Calculated properties

Q: What does PBEsol give for HgInGa₄Se₈ [P4̄2m, No. 111]?
A: The ΔEf is -0.47 eV per atom.

Q: What does PBEsol give for MnCo₅ [Cmmm, No. 65]?
A: The ΔEf is 0.07 eV per atom.

Task: estimate the PBEsol result for SrCa2YTe4 [P2/m].
Answer: ΔEf -1.59 eV per atom

Q: What does rVV10 give for PdWS₂Se₂ [C2/m, No. 12]?
A: The ΔEf is -0.31 eV per atom.